We ran optB86b-vdW on orthorhombic silicon monoselenide (SiSe) (Cmc21) and found that its flatness of the equilibrium shape is 3.466, its share of the equilibrium shape on its main form of face is 61 %, its mean surface energy of the equilibrium shape is 0.36 J/m² and its formation energy of a 5 nm particle is -0.167 eV per atom.
When hexagonal Al3BC3 (P63cm) is calculated with DFT (r2SCAN), the density is 2.66 g/cm³, the energy above competing phases is -31 meV/atom and the cohesive energy is 5.91 eV/atom. In the lab, Al3BC3 (phase not stated) shows a density of 2.58 g/cm³ (ceramic).
We ran DFT (r2SCAN) on hexagonal Co3Ta2Si (P63/mmc) and found that its bulk modulus is 266 GPa.
We ran DFT (r2SCAN) on Hf2TcRh (Fm-3m) and found that its density is 13.55 g/cm³, its energy above competing phases is 12 meV/atom, its cohesive energy is 6.93 eV/atom and its states at Fermi level is 0.35 per eV per atom.